Calculated properties

A substitutional C impurity at the O site (C_O) in Al3La9O2 (space group #164) (1 in 4) was studied in r²SCAN, where its average DOS within approximately ±0.4 eV of the Fermi level equals 0.821 states/eV per atom.
ScW5 (space group #12) was studied in HSE06, where its average DOS within approximately ±0.4 eV of the Fermi level equals 0.557 states/eV per atom.
A substitutional In impurity at the Ga site (In_Ga) in Co4GaGe3Y2 (space group #115) (1 in 4) was studied in GAM, where its average DOS within approximately ±0.4 eV of the Fermi level equals 0.814 states/eV per atom.
Within PBEsol, ordered La4As2.5P0.5 (space group #82) is found to have an average DOS within approximately ±0.4 eV of the Fermi level of 0.817 states/eV per atom, a G_Hill of 36.81 GPa, a Hill-averaged Young's modulus of 93.81 GPa, a C11 of 137.2 GPa, a C12 of 37.59 GPa and a C13 of 35.59 GPa.
Nb substituting for Mo in Ta2WMo (space group F-43m) (1 in 8) was studied in PBEsol, where its average DOS within approximately ±0.4 eV of the Fermi level equals 0.749 states/eV per atom.
A substitutional Pb impurity at the Mg site (Pb_Mg) in Au3Mg2Sc2Zn (space group #115) (1 in 8) was studied in HSE06, where its average DOS within approximately ±0.4 eV of the Fermi level equals 0.385 states/eV per atom.
Within HSE06, C5Y4 (space group #55) is found to have an average DOS within approximately ±0.4 eV of the Fermi level of 0.274 states/eV per atom.
Within r²SCAN, Rh substituting for Sn in A15 V3Sn (space group Pm-3n) (25% Rh) is found to have an average DOS within approximately ±0.4 eV of the Fermi level of 1.186 states/eV per atom.
A substitutional Sn impurity at the Al site (Sn_Al) (site 4 of 4) in Al9Cu2Ir (space group #123) (1 in 36) was studied in r2SCAN+SOC, where its average DOS within approximately ±0.4 eV of the Fermi level equals 0.323 states/eV per atom.
Within r2SCAN+D3(BJ), Se8SnTi2Zr (space group #12) is found to have an average DOS within approximately ±0.4 eV of the Fermi level of 0.202 states/eV per atom.
Within HISS, a neutral Mo-on-Al antisite (next to 8 Al, 2 Nb and 2 Ti) in TiNbMo2Al12 (space group I4/mmm) (32-atom cell) is found to have an average DOS within approximately ±0.4 eV of the Fermi level of 0.168 states/eV per atom.
A neutral Co monovacancy (V_Co) in Co3Ti5 (space group #193) (32-atom cell) was studied in SOGGA, where its average DOS within approximately ±0.4 eV of the Fermi level equals 1.238 states/eV per atom.
Y3TaPd12 (space group P4/mmm) was studied in SOGGA, where its average DOS within approximately ±0.4 eV of the Fermi level equals 0.347 states/eV per atom.
A neutral Ge vacancy (site 3 of 4) in Ge2Si3C2 (space group Cm) (42-atom cell) was studied in GFN1-xTB (tight binding), where its average DOS within approximately ±0.4 eV of the Fermi level equals 0.225 states/eV per atom.
Within N12, a substitutional vanadium impurity at the Nb site in NbRh (space group #123) (1 in 16) is found to have an average DOS within approximately ±0.4 eV of the Fermi level of 0.892 states/eV per atom.
A substitutional W impurity at the Ta site (W_Ta) in L12 Ir3Ta (1 in 8) was studied in r²SCAN, where its average DOS within approximately ±0.4 eV of the Fermi level equals 0.339 states/eV per atom.
Within HISS, a substitutional Pt impurity at the Cu site (Pt_Cu) in NiAs-type CuSn (1 in 16) is found to have an average DOS within approximately ±0.4 eV of the Fermi level of 0.251 states/eV per atom.
Within r²SCAN, Al5As3InP3 (space group #156) is found to have an average DOS within approximately ±0.4 eV of the Fermi level of 0.206 states/eV per atom.
Cd substituting for Mg in CaMg2Y3 (space group P4/mmm) (1 in 8) was studied in SG4, where its average DOS within approximately ±0.4 eV of the Fermi level equals 1.157 states/eV per atom.
Ta5W4Co (space group P4/mmm) was studied in HSE12s, where its average DOS within approximately ±0.4 eV of the Fermi level equals 0.582 states/eV per atom.
Ir6NbW (space group #187) was studied in HISS, where its average DOS within approximately ±0.4 eV of the Fermi level equals 0.329 states/eV per atom.
Within PBEsol, MnAlSi (space group P4/nmm) is found to have an average DOS within approximately ±0.4 eV of the Fermi level of 0.542 states/eV per atom, a spin polarisation in the vicinity of the Fermi level of -43.11 % and a largest on-site spin moment of 1.589 Bohr magnetons.
Within HSE06, a neutral As interstitial in Y8As4PSe3 (space group R-3m) (32-atom cell) is found to have an average DOS within approximately ±0.4 eV of the Fermi level of 0.225 states/eV per atom.
A substitutional Ni impurity at the Pt site (Ni_Pt) (site 1 of 4) in Pt9SnZn2 (space group #123) (1 in 18) was studied in TM, where its average DOS within approximately ±0.4 eV of the Fermi level equals 0.724 states/eV per atom.